Simulation summary

clean Ru(0001), C atom (bonded to 2 H, O and C) of intact adsorbed SiMe3(OEt), areal coverage of 0.99 per square nanometer by r²SCAN on r²SCAN+rVV10 geometries (remark: at best metastable, as a reacted form is lower) → C Bader charge (ground state) 0.42 e, final-state partial charge on C from Bader analysis, including the charge of the core hole -0.61 e, Bader electron gain ΔN of the adsorbate in response to core ionization (overestimates the transferred charge) 0.43
amorphous SiO₂ surface at a coverage of 4.1 OH per nm², C atom (bonded to 3 H and C; one of 2 alike) of intact adsorbed AlMe2(OiPr), areal coverage of 0.69 per square nanometer by r²SCAN on r²SCAN+rVV10 geometries (remark: one small patch, and a learned potential made the glass; the surface is metastable, as it has a lower form; at best metastable, as a reacted form is lower) → C Bader charge (ground state) 0.02 e, final-state partial charge on C from Bader analysis, including the charge of the core hole -1.09 e, Bader electron gain ΔN of the adsorbate in response to core ionization (overestimates the transferred charge) 0.07, initial-state C 1s CLS range over like atoms (max − min) 0.07 eV